DFT results

1. SrGeN2 (P4/nmm): r2SCAN computed band-gap energy 0.0 eV
2. MoWSe2Te2 (P3m1, #156), -1.5% (0001) biaxial strain: r2SCAN+rVV10 computed lowest direct band-gap energy E_dir 1.397 eV
3. Lu2YAlO6 (I4/m): TPSS (remark: doubtful: it includes the strain energy of another functional's geometry) formation energy -3.2 eV/atom
4. Al3As2Bi (P3m1, #156), in the unit cell of Al3As2Sb: PBE avg. NN distance r_NN 2.504 Å, average distance from the Bi site to its 4 nearest neighbors 2.667 Å